Computed values

When monoclinic SrHfC4 in C2/m, No. 12 is calculated with PBEsol, the mass per unit volume is 6.484 g cm⁻³, the average nearest-neighbor distance ⟨dNN⟩ is 1.688 angstrom, the a-axis lattice constant is 7.304 angstrom, the b-axis lattice constant is 3.513 angstrom, the lattice parameter c is 7.097 angstrom and the β angle of the conventional unit cell is 117.9 degrees.